Crystal; Space group; Method; Result
Li₄U₃NpS₈; R3̄m, No. 166; r2SCAN meta-GGA; "distance between the nearest lithium and sulfur atoms 2.74 Å; distance between the nearest uranium and sulfur atoms 2.79 Å; distance between the nearest neptunium and sulfur atoms 2.81 Å"
SnBi; P4/nmm, No. 129; r²SCAN+rVV10; distance between the nearest tin and bismuth atoms 3.10 Å
Ca₂Au₂Sn; C2/c, No. 15; r2SCAN meta-GGA; "NN Au–Au separation 2.73 Å; distance between the nearest gold and tin atoms 2.81 Å; distance between the nearest calcium and gold atoms 3.09 Å"
SrIr₃Si₇; R3̄c, No. 167; r2SCAN meta-GGA; "distance between the nearest iridium and silicon atoms 2.44 Å; distance between the nearest strontium and iridium atoms 3.11 Å"